crystal	theory	interfacial energy [J/m²]
AlN (000-1) with a TiSi2 overlayer	r2SCAN meta-GGA	2.45
AlGaN2 (10-10) with a TiP overlayer	r2SCAN meta-GGA	1.51
ZnO (000-1) with a TiH2 overlayer	r2SCAN meta-GGA	-2.00
diamond (111) with a MoPt2Si3 overlayer	r2SCAN meta-GGA	3.32
Si (100) with a Mo3Si overlayer, with As segregated at the interface	r2SCAN meta-GGA	1.37
Ge (100) with a LaPt2 overlayer	r2SCAN meta-GGA	0.19
O-terminated diamond (111) with a Li overlayer	r2SCAN meta-GGA	-6.94
PdTe on β-Ga2O3(100)	r2SCAN meta-GGA	1.04